When Si at the Σ11 (113)[1-10] symmetric tilt grain boundary in bcc Mo (one solute atom per 0.99 nm²) is calculated with RPBE (remark: only its sign in r2SCAN was checked against measurements), the Rice-Wang strengthening energy per solute atom (positive = strengthening, negative = embrittling), solute in its most stable site on either fracture surface is -0.25 eV.